Computed values

Task: estimate the DFT (PBEsol) result for Pd7SeTe8 in C2/m (middle dopant pair).
Answer: near-Fermi-level density of states (DOS, window half-width ≈ 0.4 eV) 0.527 states/eV per atom

Task: estimate the DFT (r2SCAN) result for a neutral Ga vacancy (3-fold site) in Ba2Sr3InGa5 in P-6m2 (simulation box of 33 atoms).
Answer: near-Fermi-level density of states (DOS, window half-width ≈ 0.4 eV) 0.527 states/eV per atom

Task: estimate the optPBE-vdW result for SrCaMg4Pt2 in Pm.
Answer: near-Fermi-level density of states (DOS, window half-width ≈ 0.4 eV) 0.524 states/eV per atom

Task: estimate the BEEF-vdW result for a Ti atom occupying a Zr lattice site in YZrN2 in R-3m (1 of 7 replaced).
Answer: near-Fermi-level density of states (DOS, window half-width ≈ 0.4 eV) 0.255 states/eV per atom

Task: estimate the DFT (r2SCAN) result for a neutral Ni vacancy in YNi6Ge6 in P-31m (simulation box of 39 atoms).
Answer: near-Fermi-level density of states (DOS, window half-width ≈ 0.4 eV) 0.505 states/eV per atom

Task: estimate the SCAN+rVV10 result for Zr2AlN MAX phase.
Answer: near-Fermi-level density of states (DOS, window half-width ≈ 0.4 eV) 0.368 states/eV per atom

Task: estimate the DFT (PBEsol) result for Cr3Si-type Ta3Si.
Answer: near-Fermi-level density of states (DOS, window half-width ≈ 0.4 eV) 0.929 states/eV per atom, modulus of rigidity (Hill average) 87.87 GPa, VRH-averaged elastic modulus E 231.5 GPa, C11 378.6 GPa, C12 127.8 GPa and C44 69.02 GPa

Q: What does DFT (PBEsol) give for a neutral He interstitial in PdNiGe in P4/nmm (simulation box of 24 atoms)?
A: The near-Fermi-level density of states (DOS, window half-width ≈ 0.4 eV) is 0.243 states/eV per atom.

Task: estimate the hybrid DFT (HSE06) result for Ru2NiCuAl4 in Cm.
Answer: near-Fermi-level density of states (DOS, window half-width ≈ 0.4 eV) 0.214 states/eV per atom

Q: What does hybrid DFT (HSE06) give for a Sb atom occupying a Ti lattice site in TiCr2 in Fd-3m (1 of 8 replaced)?
A: The near-Fermi-level density of states (DOS, window half-width ≈ 0.4 eV) is 0.386 states/eV per atom.

Task: estimate the DFT (LDA) result for Ti2Ir2Co2ZnIn in P-4m2.
Answer: near-Fermi-level density of states (DOS, window half-width ≈ 0.4 eV) 0.598 states/eV per atom, degree of spin polarisation around E_F 16.72 % and largest on-site spin moment 0.446 Bohr magnetons

Q: What does DFT (r2SCAN) give for a neutral Ni interstitial in La3Pt2NiIn3 in P31m (27-atom cell) (remark: doubtful: the average over energy may be far from the value at the Fermi level itself, and can even change the other way)?
A: The near-Fermi-level density of states (DOS, window half-width ≈ 0.4 eV) is 0.613 states/eV per atom.

Task: estimate the r²SCAN+SOC result for a two-dimensional (2D) nanosheet of ScTe3.
Answer: near-Fermi-level density of states (DOS, window half-width ≈ 0.4 eV) 0.259 states/eV per atom

Task: estimate the vdW-DF-C09 result for a neutral vanadium vacancy in Nb2VMo in F-43m (simulation box of 32 atoms).
Answer: near-Fermi-level density of states (DOS, window half-width ≈ 0.4 eV) 1.125 states/eV per atom

Q: What does r²SCAN+SOC give for Zr2B in R3m?
A: The near-Fermi-level density of states (DOS, window half-width ≈ 0.4 eV) is 0.742 states/eV per atom.

Task: estimate the DFT (LDA) result for VMo2 in I4/mmm.
Answer: near-Fermi-level density of states (DOS, window half-width ≈ 0.4 eV) 0.580 states/eV per atom

Q: What does DFT (r2SCAN) give for ScRuGa in P-62m?
A: The near-Fermi-level density of states (DOS, window half-width ≈ 0.4 eV) is 0.496 states/eV per atom.

Q: What does DFT (PBEsol) give for a Zr atom occupying a Ca lattice site (site 1 of 3) in SrCa3Mg4 in P4/mmm (dopant: Zr, 16.7%)?
A: The near-Fermi-level density of states (DOS, window half-width ≈ 0.4 eV) is 0.890 states/eV per atom.

Q: What does r²SCAN+rVV10 give for a Cu atom occupying a Ni lattice site (9-fold site) in Hf2TiPt2Ni2As4 in Pm (1 of 6 replaced)?
A: The near-Fermi-level density of states (DOS, window half-width ≈ 0.4 eV) is 0.338 states/eV per atom.

Q: What does DFT (PBEsol) give for a neutral Ge vacancy (next to 4 Si) in Ge3Si2C in I-4m2 (54-atom cell)?
A: The near-Fermi-level density of states (DOS, window half-width ≈ 0.4 eV) is 0.142 states/eV per atom.

Q: What does DFT (PBEsol) give for CaY2Cu2Al7 in R-3m?
A: The near-Fermi-level density of states (DOS, window half-width ≈ 0.4 eV) is 0.404 states/eV per atom.

Q: What does DFT (PBEsol) give for HfZrWIr in F-43m?
A: The near-Fermi-level density of states (DOS, window half-width ≈ 0.4 eV) is 0.798 states/eV per atom.

Q: What does DFT (r2SCAN) give for Mg substituting for Pt in Pt in Fm-3m (1 in 27)?
A: The near-Fermi-level density of states (DOS, window half-width ≈ 0.4 eV) is 1.287 states/eV per atom.

Task: estimate the SOGGA result for a neutral H interstitial in Sc2Te in I4/mmm (simulation box of 30 atoms).
Answer: near-Fermi-level density of states (DOS, window half-width ≈ 0.4 eV) 0.897 states/eV per atom

Task: estimate the DFT (r2SCAN) result for Mn substituting for Ru in Ba3SrRu2O9 in P-3m1 (1 in 6).
Answer: near-Fermi-level density of states (DOS, window half-width ≈ 0.4 eV) 0.381 states/eV per atom, degree of spin polarisation around E_F 19.86 %, total magnetization of the cell 11.65 Bohr magnetons and largest on-site spin moment 2.718 Bohr magnetons

Q: What does DFT (LDA) give for an In atom occupying an Ag lattice site in CaAg2Zn2 in I4/mmm (1 of 10 replaced)?
A: The near-Fermi-level density of states (DOS, window half-width ≈ 0.4 eV) is 0.443 states/eV per atom.

Q: What does DFT (r2SCAN) give for a Co atom occupying a Pd lattice site (site 1 of 3) in Sr2Pd4InAs3 in C222 (1 of 12 replaced)?
A: The near-Fermi-level density of states (DOS, window half-width ≈ 0.4 eV) is 0.496 states/eV per atom, the degree of spin polarisation around E_F is -1.53 %, the total magnetization of the cell is 2.011 Bohr magnetons and the largest on-site spin moment is 1.824 Bohr magnetons.

Q: What does DFT (r2SCAN) give for a C atom occupying a N lattice site (site 1 of 4) in GaAl2N2P in P3m1 (dopant: C, 25%)?
A: The near-Fermi-level density of states (DOS, window half-width ≈ 0.4 eV) is 0.136 states/eV per atom.

Q: What does optB88-vdW give for a Bi atom occupying a Ta lattice site in CuAl2-type Ta2Ni (1 of 16 replaced)?
A: The near-Fermi-level density of states (DOS, window half-width ≈ 0.4 eV) is 0.910 states/eV per atom.

Task: estimate the hybrid DFT (HSE06) result for a Sc atom occupying a Sr lattice site in SrCaZn2Sn2 in P3m1 (1 of 4 replaced) (remark: doubtful: the cells may differ in a second way, such as a distortion that only some of them made, so their differences needn't come from the stated change).
Answer: near-Fermi-level density of states (DOS, window half-width ≈ 0.4 eV) 0.222 states/eV per atom

Task: estimate the hybrid DFT (HSE06) result for Mo3SnS4Se4 in P3m1.
Answer: near-Fermi-level density of states (DOS, window half-width ≈ 0.4 eV) 0.097 states/eV per atom

Task: estimate the DFT (PBEsol) result for a neutral Ti vacancy (14-fold site) in Ti3CrRu4 in P4/mmm (simulation box of 32 atoms).
Answer: near-Fermi-level density of states (DOS, window half-width ≈ 0.4 eV) 0.668 states/eV per atom, degree of spin polarisation around E_F 42.49 % and largest on-site spin moment 1.650 Bohr magnetons